First-principles data

Compound, Space group, System, Method, Result
ZnBeO2, "Pna2_1, #33", "ion: O, by: vacancy, directions: 3", "r2SCAN (on a learned potential's structures, which DFT didn't relax again where its forces were small, with any size correction from that potential's own relaxations)", "Em (O vacancy, 3D) 1.24 eV"
alpha-Mg2SiO4, -, -, r2SCAN+rVV10, magnetic moment 0.00 Bohr magnetons per atom
LaCuGeO, "P4/nmm, #129", -, DFT (r2SCAN), magnetic moment 0.00 Bohr magnetons per atom
Hf3SnO8, "P2, #3", -, hybrid DFT (HSE06), calculated bandgap energy 5.51 eV
IrOsSbTeSeS, P21, (001) surface, r2SCAN+rVV10, specific surface energy 1.14 J m-2
Be4PoTe3, "I-42m, #121", -, r2SCAN+rVV10, rigidity modulus 41 GPa; tensile modulus 99 GPa
ZnZrSn5O13, C2/m, (10-1) surface, DFT (r2SCAN), specific surface energy 1.06 J m-2
Ba2ZrSe2S2, "I4/mmm, #139", (001) surface plane, DFT (r2SCAN), ionization energy 4.90 eV
MgAu2HfO4, "Pbcm, #57", -, DFT (r2SCAN), volume 13.5 A^3/atom
La12Mo11O36, "P-1, #2", -, r2SCAN+U, magnetic moment 0.00 Bohr magnetons per atom
LiNiAl2, "Fm-3m, #225", -, DFT (r2SCAN), formation energy from the elements -0.48 eV per atom
Ni2ZrSb, "Fm-3m, #225", -, DFT (r2SCAN), bulk elastic modulus 161 GPa
antiperovskite Sr3SnO, Pm-3m, (100) surface, r2SCAN+rVV10, specific surface energy 0.98 J m-2
Co2Ru, "Cmcm, #63", -, DFT (r2SCAN), magnetic moment 0.00 Bohr magnetons per atom
Hf15Ti4C16As4, "P-3m1, #164", -, r2SCAN+rVV10, decomposition energy ΔEd (compound minus competing phases) 30 meV/atom; D(EF) 0.23 per eV per atom
ScHfOs2, Fm-3m, -, DFT (r2SCAN), density 15.02 g cm⁻³; decomposition energy ΔEd (compound minus competing phases) 11 meV/atom; E_coh 7.27 eV per atom; D(EF) 0.58 per eV per atom